First-principles data

Within DFT-r2SCAN, cubic Pd12AgB4 (palladium silver boride) in Im-3, cubic is found to have a stiffness coefficient c11 of 266 GPa, a stiffness coefficient c12 of 109 GPa and a stiffness coefficient c44 of 10.8 GPa.
cubic SrGe2S5 in Fd-3m, cubic was studied in r2SCAN+rVV10, where its stiffness coefficient c11 equals 67.0 GPa, its stiffness coefficient c12 equals 22.9 GPa and its stiffness coefficient c44 equals 18.3 GPa.